compound & space group & case & functional & remark & result \\
\hline
ZrTaW$_{2}$Mo$_{4}$ & R-3m, no. 166 & - & PET-OMat-S (machine-learned potential) & without LO-TO splitting & ω$_{max}$(Γ) 243 cm^-1 \\
WMoS$_{4}$ & - & freestanding sheet & PBE & - & theoretical minimum direct band gap 1.734 eV \\
trigonal ordered GaTe$_{0.25}$Se$_{0.25}$S$_{0.5}$ & P3m1, No. 156 & (0001) biaxial strain, ε = +0.5% & HSE06@PBE & - & theoretical energy gap 0.95 eV \\
K4ScTaCl12 & R-3m & - & PBE & - & atomic volume 29.8 Å³/atom \\